EAM (force field) run on FeCoNi5 (Imm2) finished: polycrystalline shear modulus in the Voigt-Reuss-Hill approximation = 73.04 GPa, VRH-averaged elastic modulus E = 191.6 GPa, ν (Hill average) = 0.312, polycrystalline longitudinal sound velocity = 5.513 km s⁻¹, transverse wave speed c_T in a polycrystalline solid = 2.883 km s⁻¹, θ_D^el = 431.5 K
MACE-MPA-0 (machine-learned potential) run on rhombohedral sodium terbium telluride NaTbTe2 (R-3m, rhombohedral) finished: polycrystalline shear modulus in the Voigt-Reuss-Hill approximation = 17.83 GPa, VRH-averaged elastic modulus E = 43.82 GPa, elastic stiffness coefficient c11 = 60.73 GPa, elastic stiffness coefficient c12 = 15.11 GPa, elastic stiffness coefficient c13 = 13.67 GPa, elastic stiffness coefficient c33 = 40.49 GPa
SevenNet-0 (machine-learned potential) run on VMn3Pd12 (P4/mmm) finished: polycrystalline shear modulus in the Voigt-Reuss-Hill approximation = 41.97 GPa, VRH-averaged elastic modulus E = 112.2 GPa, elastic stiffness coefficient c11 = 144.4 GPa, elastic stiffness coefficient c12 = 99.88 GPa, elastic stiffness coefficient c13 = 100.2 GPa, elastic stiffness coefficient c33 = 141.8 GPa
SevenNet-0 (machine-learned potential) run on cubic lanthanum zinc oxide LaZn3O4 (Pm-3n, cubic) finished: polycrystalline shear modulus in the Voigt-Reuss-Hill approximation = 31.24 GPa, VRH-averaged elastic modulus E = 86.77 GPa, elastic stiffness coefficient c11 = 196.6 GPa, elastic stiffness coefficient c12 = 96.85 GPa, elastic stiffness coefficient c44 = 22.63 GPa, ν (Hill average) = 0.389
SevenNet-0 (machine-learned potential) run on tetragonal strontium magnesium silver silicide SrMg2AgSi (I4mm, tetragonal) finished: polycrystalline shear modulus in the Voigt-Reuss-Hill approximation = 16.18 GPa, VRH-averaged elastic modulus E = 42.80 GPa, elastic stiffness coefficient c11 = 61.62 GPa, elastic stiffness coefficient c12 = 24.25 GPa, elastic stiffness coefficient c13 = 31.82 GPa, elastic stiffness coefficient c33 = 64.41 GPa
GGA-PBEsol run on GaBAs2 (R3m) finished: polycrystalline shear modulus in the Voigt-Reuss-Hill approximation = 61.86 GPa, VRH-averaged elastic modulus E = 151.7 GPa, elastic stiffness coefficient c11 = 173.3 GPa, elastic stiffness coefficient c12 = 47.43 GPa, elastic stiffness coefficient c13 = 42.54 GPa, elastic stiffness coefficient c33 = 224.6 GPa
PET-OMat-S (machine-learned potential) run on trigonal Ga2In2PSb3 (P3m1, trigonal) finished: polycrystalline shear modulus in the Voigt-Reuss-Hill approximation = 19.56 GPa, VRH-averaged elastic modulus E = 50.83 GPa, elastic stiffness coefficient c11 = 66.22 GPa, elastic stiffness coefficient c12 = 32.09 GPa, elastic stiffness coefficient c13 = 24.46 GPa, elastic stiffness coefficient c33 = 85.98 GPa
PET-OMat-S (machine-learned potential) run on trigonal V-W compound V5W4 (P-3m1, trigonal) finished: polycrystalline shear modulus in the Voigt-Reuss-Hill approximation = 53.33 GPa, VRH-averaged elastic modulus E = 148.3 GPa, elastic stiffness coefficient c11 = 292.8 GPa, elastic stiffness coefficient c12 = 184.3 GPa, elastic stiffness coefficient c13 = 198.4 GPa, elastic stiffness coefficient c33 = 287.1 GPa